Simulation summary

With r2SCAN+D3(BJ), we obtain for CaO2 in No. 205 (remark: without LO-TO splitting) a maximum zone-center phonon frequency (no LO-TO splitting) of 898 cm⁻¹.

With GW (G0W0 from HSE06), we obtain for γ-CuI in F-43m a computed E_g (direct) of 2.711 eV. Measurements on it find a band gap of 2.95 eV (sphalerite, 298 K, direct).

With HSE06, we obtain for anti-La2O3-type Mg3N2 a computed E_g of 2.8 eV. As measured, Mg3N2 (anti-bixbyite, Ia-3) has a band gap of 2.8 eV.

With PET-OMAD-S (machine-learned potential), we obtain for AgYAs in No. 194 a cell volume per atom of 20 Å³/atom.

With PBEsol, we obtain for Ga2CuAgO4 in No. 187 a lowest Γ-point phonon frequency excluding acoustic modes (imaginary reported as negative) of 44.87 cm⁻¹.

With r2SCAN, we obtain for BiTa2Cs3O9 in No. 164 a computed E_g (direct) of 0.821 eV.

With r2SCAN, we obtain for Rh3Pd in No. 187 a density of electronic states g(E) within roughly 0.2 eV on either side of the Fermi level of 1.748 states/eV per atom, a ⟨v_F⟩ of 3.148 10⁵ m/s, a direction-averaged Drude plasma frequency of 6.793 eV, an intraband plasma frequency ω_p (E ∥ ab) of 6.753 eV, a free-carrier plasma energy in the c direction of 6.871 eV and a mean ρ_0 × λ over crystal directions of 4.627 10⁻¹⁶ Ω m².

Calculations on Be4Se3O in No. 215 with LDA yield a conduction-band effective mass of 0.39 mₑ.